r2SCAN+rVV10 predicts that GaMo2C (space group R3m) has a DOS within ~0.2 eV of EF of 0.480 states/eV per atom and an average band velocity magnitude at EF of 4.818 10⁵ m/s. PBEsol gives FeNbW (space group Imma) a formation energy of 0.23 eV/atom. PBEsol predicts that SnWO4 (space group Cmmm) has a DOS within ~0.4 eV of EF of 0.484 states/eV per atom, a VRH shear modulus G of 86.64 GPa, an aggregate Young's modulus Y (VRH) of 206.3 GPa, an ω_max(Γ) of the simulation cell of 660.5 cm^-1, a polycrystalline Poisson's ratio ν (Hill average) of 0.191 and a longitudinal acoustic velocity (polycrystalline average) of 5.166 km s⁻¹. HSE06 gives Rb6H4IBr (space group C2/m) a computed energy band gap of 4.23 eV. HSE06 gives Pb5SSe3Te (space group I4mm) (uniaxially strained by -0.75% along [001]) a computed Eg^dir of 0.791 eV, a strain energy of 0.259 meV/atom and a longitudinal stress in uniaxial tension (+) or compression (−) of -0.382 GPa. PBEsol+SOC gives PbCs2H4 (space group I4/mmm) a formation energy of -0.01 eV/atom. PET-OMAD-S (machine-learned potential) predicts that HgMg5O6 (space group P-3m1) has a volume per atom of 10.1 Å³/atom. PBEsol predicts that InGaZnO4 (indium gallium zinc oxide) (space group R3m) (uniaxially strained by -0.75% along [1-100]) has a strain energy of 0.321 meV/atom and a longitudinal stress in uniaxial tension (+) or compression (−) of -1.165 GPa. PBEsol gives RaMgSbH (space group P3m1) a volume per atom of 26.0 Å³/atom. LDA predicts that α-zirconium monosilicide has a DOS within ~0.2 eV of EF of 0.254 states/eV per atom and a ΔE (vs. Cmcm phase) of 0.91 meV/atom. HSE06 predicts that AgCsAsCl6 (space group C2) (uniaxially strained by -0.5% along [001]) has a volume per atom of 34.6 Å³/atom. rev-vdW-DF2 gives TaSnTiSe6 (space group P3m1) (+1% isotropic strain within the (10-10) plane) a DOS within ~0.2 eV of EF of 0.368 states/eV per atom. optB88-vdW gives TaSe2 (tantalum(IV) selenide) (space group R-3m) (remark: without LO-TO splitting) a highest optical phonon frequency at Γ of 256 cm^-1. r2SCAN gives Sc2SrBaS6 (space group Cm) an orientationally averaged effective hole mass (harmonic average) of 1.159 m₀. r2SCAN+D3(BJ) predicts that InAsS3 (space group C2/m) (in the InSbS3 lattice) has a min. optical phonon freq. at Γ (imag. as negative) of -155.0 cm^-1. r2SCAN gives SnNiPd (space group P4/nmm) (remark: without LO-TO splitting) a highest optical phonon frequency at Γ of 238 cm^-1. WC gives BiTi3 (space group Pm-3n) (remark: without LO-TO splitting) a highest optical phonon frequency at Γ of 291 cm^-1. PBEsol gives RbCs3Br4 (space group Cmmm) (remark: without LO-TO splitting) a highest optical phonon frequency at Γ of 87 cm^-1. PBEsol+U gives GaHg2CuS4 (space group I-4) (remark: doubtful: the gap is so narrow that the bands may be inverted) a me* of 0.04 m₀. GW (G₀W₀@HSE06) gives PbK2I4 (space group C2/m) a computed energy band gap of 4.07 eV. PBEsol+DMFT predicts that Ru2Si3 (space group I4/mmm) (on the lattice of Ru2Al3) has a maximum dynamically screened moment of a d shell in the paramagnetic state of 0.228 μB, a largest instantaneous d-shell magnetic moment of 1.449 μB and a mass enhancement m*/m of 1.275. SevenNet-0 (machine-learned potential) predicts that WTaCN (space group P-6m2) (remark: without LO-TO splitting) has a highest optical phonon frequency at Γ of 604 cm^-1. r2SCAN gives Al4NP2As (space group P-4m2) a mass density of 3.010 g/cm^3, a mean nearest-neighbour distance of 2.230 Å, a unit-cell parameter a of 3.731 Å, a c lattice constant of 10.26 Å and an average Al-site bond length (4 nearest neighbors) of 2.275 Å. r2SCAN predicts that Ru4MoY3 (space group P4/mmm) has an intrinsic resistivity at 300 K of 23.9 μΩ-cm. DSH predicts that LaBa2SbO6 (space group Fm-3m) (in the Ba2YSbO6 lattice) has a computed Eg^dir of 7.447 eV. PET-OMat-S (machine-learned potential) gives NiRhSb (space group P4/nmm) an elastic constant C44 of 28.09 GPa, a polycrystalline Poisson's ratio ν (Hill average) of 0.394, a longitudinal acoustic velocity (polycrystalline average) of 4.565 km s⁻¹, a speed of sound (shear waves, polycrystal) of 1.907 km s⁻¹ and a Debye temperature derived from elastic moduli of 257.2 K. r2SCAN predicts that Li5HF4 (space group R-3m) (+2% biaxial strain in the (0001) plane) has a strain energy of 3.227 meV/atom and a mean in-plane normal stress in the tension-positive convention of 3.118 GPa. LDA gives NiPd7 (space group Fm-3m) a magnetic moment of 0.28 Bohr magnetons per atom. HSE06 predicts that CuLiS (space group P63/mmc) has a computed energy band gap of 2.04 eV. In the lab, CuLiS (phase not stated) shows an optical gap of 2.5 eV (assuming forbidden direct transition, sputtered film, optical transmission and reflection). LDA gives GaAl2B6 (space group R-3m) a DOS within ~0.2 eV of EF of 0.124 states/eV per atom. SevenNet-0 (machine-learned potential) predicts that NbSi5C4Ge2 (space group P3m1) has an elastic constant C11 of 158.3 GPa, an elastic constant C12 of 77.81 GPa, an elastic constant C13 of 125.8 GPa, an elastic constant C33 of 219.1 GPa and an elastic constant C44 of -59.64 GPa. SCAN+rVV10 predicts that ZnMgSe2 (space group I-42d) has an orientationally averaged effective hole mass (harmonic average) of 0.410 m₀.